We ran r²SCAN on an ordered substitutional alloy with As occupying 1/8 of the N sites in AlN (P6₃mc, hexagonal) (wurtzite phase, neutral Al₈N₇As cell with P3m1 symmetry, sheared on the (101̄0) plane in the [1̄21̄0] direction, all other stresses relaxed to zero) and found that its length of the most stretched Al–N bond at 0% shear strain is 1.962 Å, its length of the most stretched Al–N bond at 1.4% shear strain is 1.967 Å, its length of the most stretched Al–N bond at 3.5% shear strain is 1.974 Å, its length of the most stretched Al–N bond at 7% shear strain is 1.989 Å, its length of the most stretched Al–N bond at 10.5% shear strain is 2.007 Å and its length of the most stretched Al–N bond at 14% shear strain is 2.031 Å.